Task: estimate the GGA-PBEsol result for H diffusion along the coincidence interface of Mo(110) with N-terminated wurtzite AlN(000-1) (commensurate 6:5 interface supercell, rotated 19.5°, AlN strained 1.4%/-0.6%) (remark: the same calculation in r2SCAN missed its lab check; an idealized interface).
Answer: E_seg relative to the most stable bulk Mo site (negative = bound) -0.54 eV

Task: estimate the RPBE result for the bcc-Mo Σ19 (116)[1-10] symmetric tilt grain boundary containing Zn (solute coverage 1.63 atoms/nm²) (remark: the same calculation in r2SCAN missed its lab check).
Answer: minimum segregation energy over all sites, relative to the most stable bulk Mo site (negative if bound) -0.84 eV